Formula; Space group; Case; measured; Functional; Remark; Result
CdTe; -; -; hole mass = 0.66 m_e (zincblende, 77 K); DFT (PBEsol); -; hole mass (harmonic mean over directions) 0.115 m_e
MnCo2Pd; P4mm; (110) surface, 3.9 Å film; -; DFT (PBE); -; calculated band gap 0.0 eV
InGaSSe; -; As substituting for Se in a sheet, 1 in 9; -; DFT-LDA; doubtful; work function 5.5 eV
Li9BiSb2; Immm, No. 71; -; -; DFT (PBEsol); -; "longitudinal speed of sound in a polycrystal 4.073 km/s; transverse speed of sound in a polycrystal 2.538 km/s; elastic Debye temperature 320.8 K"
ZrMoN2(11-20) surface; P-6m2, No. 187; 4.5 Å slab; -; rev-vdW-DF2; -; work function 3.7 eV
wurtzite CdS; -; substitutional Mn on the Cd site (MnCd), with 5.56% manganese; -; DFT-LDA; -; "net spin moment of the cell 5.001 μB; largest spin moment on one atom 4.065 μB"
HfTiC2; P4/mmm; (110) surface, 6.7 Å film; -; MACE-MPA-0 (machine-learned potential); -; surface energy 2.0 J/m²
ZrO2(100) surface; Pca21, No. 29; 7.9 Å slab; bulk ZrO2 (phase not stated): band gap = 5.6 eV; HSE06@PBE; -; calculated band gap 5.5 eV